Calculated properties

crystal & space group & functional & remark & result & observed \\
\hline
Y(NO$_{3}$)$_{3}$ & P2$_{1}$/c, No. 14 & r2SCAN+rVV10 & - & stiffness coefficient c$_{44}$ 8.3 GPa; stiffness coefficient c$_{55}$ 11.1 GPa; stiffness coefficient c$_{66}$ 16.1 GPa; stiffness coefficient c$_{15}$ -4.6 GPa; stiffness coefficient c$_{25}$ -3.5 GPa; stiffness coefficient c$_{35}$ -5.7 GPa & - \\
YRhZnGe2 & I-4m2 & r2SCAN & - & Fermi-level density of states 0.33 per eV per atom & - \\
DyMn$_{2}$O$_{5}$ & Pbam, No. 55 & r2SCAN+U & 4f levels left out & E_above_hull 0.0 meV atom⁻¹; mass density 6.70 g/cm^3; net magnetisation without the 4f contribution 0.00 μB per formula unit & density 6.7 g/cm³ (pycnometry) \\
AgGa$_{2}$Al$_{9}$ & P4/mmm, No. 123 & r2SCAN & - & V$_{zz}$(Ag) -1.27 ×10²¹ V/m²; η$_{Q}$(Ag) 0.00; V$_{zz}$(Ga) -1.09 ×10²¹ V/m²; η$_{Q}$(Ga) 0.00; Ga quadrupolar coupling constant C$_{Q}$ (absolute value) 4.49 MHz; highest ν$_{NQR}$(Ga) 2.25 MHz & - \\
Ra$_{3}$Nb$_{2}$VO$_{9}$ & P-3m1, No. 164 & r2SCAN+U shifted to the HSE06 gap & - & zero-frequency electronic refractive index 2.44; electronic part of the relative permittivity (ε$_{el}$) 5.94; 589 nm refractive index 3.33; long-wavelength birefringence 0.043; Δn at 589 nm 0.534; optical absorption edge at 1 μm⁻¹ (direct transitions only) 2.08 eV & - \\
MnAlO$_{3}$ & P-1, No. 2 & HSE06 & - & calculated direct gap E$_{g}$^dir 3.49 eV & - \\
LaAu12Al6 & R-3m & r2SCAN & - & Fermi-level density of states 0.24 per eV per atom & - \\
NaThON & R-3m & HSE06 & - & calculated direct gap E$_{g}$^dir 3.26 eV; calculated electronic band gap E$_{g}$ with SOC included 2.27 eV; calculated minimum direct band gap with spin-orbit coupling 3.20 eV & - \\
Cu$_{2}$CdSiS$_{4}$ & I-42m, No. 121 & r2SCAN shifted to the HSE06 gap & - & calculated blueshift of the absorption onset from the bandgap 0.09 eV; optical absorption edge at 10 μm⁻¹ (direct transitions only) 3.58 eV; optical absorption coefficient for vertical transitions at a wavelength of 589 nm 0.00 per μm; ideal PCE at 0.5 μm absorber thickness (direct transitions only) 13.8 % & - \\
TmIrSn & P-62m, No. 189 & r2SCAN & - & Fermi-level density of states 0.59 per eV per atom & - \\
Rb$_{2}$LiBaBr$_{5}$ & Cmc2$_{1}$, No. 36 & r2SCAN+rVV10 & - & splitting of the top two valence bands 0.00 eV & - \\
VMnPd$_{2}$ & P4/mmm, No. 123 & r2SCAN & - & μ$_{0M}$ 0.34 T; Fermi-level spin polarization -80 % & - \\
Zr$_{4}$CuN$_{2}$ & Cmcm, No. 63 & r2SCAN & - & CIELAB lightness 76; CIELAB red-green coordinate a* -2; colour coordinate b* 5; colour coordinate C* (CIELAB) 6 & - \\
CaIrZn$_{4}$ & Pmma, No. 51 & r2SCAN & - & cell volume per atom 18 Å³/atom & - \\
Zr$_{3}$TaSe$_{8}$ & R-3m, No. 166 & r2SCAN+rVV10 & - & CIELAB lightness 71; CIELAB red-green coordinate a* -4; colour coordinate b* 19; colour coordinate C* (CIELAB) 20 & - \\
pyrostilpnite Ag$_{3}$SbS$_{3}$ & - & r2SCAN & - & electron effective mass along the b axis 0.47 m_0; effective mass of conduction electrons along a direction inclined 4° to the reciprocal lattice vector a* 0.55 m_0; m$_{e}$* at 4° from c 1.1 m_0 & - \\